Calculated properties

According to optB88-vdW on rev-vdW-DF2 geometries, an ordered monolayer of the sulfonic acid C4H10O3S (R-SO3H → RSO3* + H*, R = butyl, H* on a surface anion) on unpassivated (010) face of β-Ga₂O₃ (4.37 molecules per square nanometre, with 3 in the computational cell) (remark: not checked against measurements; the uncoated surface has a lower, rebuilt form) has a SAM formation energy per molecule vs the unfunctionalized surface and gas-phase precursor (negative if exothermic) of -3.23 eV. At the r²SCAN+rVV10 on rev-vdW-DF2 geometries level, an ordered monolayer of the thiol C10H5F17S (R-SH → RS* + ½ H2, R = 1H,1H,2H,2H-perfluorodecyl) on bare TiC(100) surface (3.57 molecules per square nanometre, with 2 in the computational cell) (remark: not checked against measurements) shows a SAM formation energy per molecule vs the unfunctionalized surface and gas-phase precursor (negative if exothermic) of -1.62 eV and a work function of the surface without the monolayer of 4.53 eV.